{"compound": "otherwise hydrogen-covered silicon (110) face", "system": "band of the symmetric As-H stretch of AsH2 bonded to Si (mixed with the Si-H stretch of SiH bonded to three Si; one mode per cell) at the reacting site after the step AsH3(g) → AsH2* + H* (at two bonded surface atoms (bare Si and bare Si)), A_cell = 1.3 nm²", "method": "PBEsol", "remark": "the product may have lower forms", "average length of the bonds undergoing the stretching vibration [Å]": 1.533}
{"compound": "alpha-cristobalite SiO2 (101) surface carrying 4.9 × 10¹⁴ single silanols/cm²", "system": "band of the O-H stretch of weakly hydrogen-bonded OH bonded to Si (one mode per cell) at the reacting site after the step O-H* + SiMe2(NMe2)2 → O-SiMe2(NMe2)* + HNMe2, A_cell = 1.6 nm²", "method": "r²SCAN+rVV10", "remark": "the product may have lower forms", "average length of the bonds undergoing the stretching vibration [Å]": 0.968, "Cartesian force constant of the bonded pair projected onto the bond axis [eV/Å²]": 47.3, "H-bond contact distance between H and O [Å]": 2.30}